[r²SCAN+U] Ni2Cu3Li3O8 (space group R-3m, rhombohedral): V/N = 8.8 Å³ per atom
[r²SCAN+rVV10] ScC3N5 (space group P-1, triclinic): magnetization M = 0.00 μB per atom